Formula & Symmetry & Method & Remark & net magnetization [μ_B/atom] \\
\hline
CaFe2P2 & I4/mmm & GGA-PBEsol & - & 0.00 \\
CoCs6Se2Br5 & I-4m2 & r²SCAN & - & 0.00 \\
Mn2OICl & I4mm & r²SCAN & - & 0.00 \\
ReLi6O6 & P-1 & r²SCAN & the magnetic order is undecided & 0.08 \\
Al3CoGd3Ge2 & P-62m & r²SCAN & - & 0.00 \\
Ta5Th2N9 & P4/mmm & r²SCAN & - & 0.00 \\
FeNbV2O8 & Immm & r²SCAN+U & - & 0.00 \\
Cu3Li4S4 & P3m1 & r²SCAN & - & 0.00 \\
K3CsSe & P6_3/mmc & GGA-PBE & - & 0.00 \\
Tl2ZnBr4 & P42/mcm & r²SCAN & - & 0.00 \\
VBaNaO4 & P3m1 & r²SCAN & - & 0.00 \\
Co2MnP2 & I4/mmm & r²SCAN & - & 1.04 \\
FeCuNa2O4 & I-4 & r²SCAN+U & - & 0.00 \\
NiTi3B2 & Amm2 & GGA-PBE & - & 0.00 \\
GaLuO3 & R3c & r²SCAN & - & 0.00 \\
Ir7TiB & P4/nmm & GGA-PBE & - & 0.00 \\
RuThCrO6 & P-31c & r²SCAN+rVV10 & - & 0.00 \\
MgLi2SiO4 & P2/c & r²SCAN & - & 0.00 \\
BiCs2O2I & C2/m & r²SCANh & - & 0.00 \\
Sn4Pb3Tl2Cs6 & P1 & r²SCAN & - & 0.00 \\
Sn3NbK & Pm-3m & r²SCAN & the magnetic order is undecided & 0.03 \\
Ag2VO6As & P-1 & r²SCAN & - & 0.00 \\
Co2ZrGe2 & I4/mmm & GGA-PBE & - & 0.00 \\
Bi2TeO6 & P2_1/c & GGA-PBEsol & - & 0.00 \\
Sc2KF7 & I4/mmm & r²SCAN & - & 0.00 \\
PtCs4I2 & Imma & GGA-PBE & - & 0.00 \\
ScCuSrSe3 & P2_1/m & HSEsol & - & 0.00 \\
PbNaIO6 & P4_2nm & r²SCAN+rVV10 & - & 0.00 \\
MnOF2 & I4/mcm & r²SCAN+U & - & 0.75 \\
NiCsF4 & Pbam & r²SCAN & the magnetic order is undecided & 0.17 \\
Ti4Mg4B6O5 & P-3m1 & GGA-PBE & - & 0.00 \\
CoK3O4 & I-42m & r²SCAN+rVV10 & - & 0.00 \\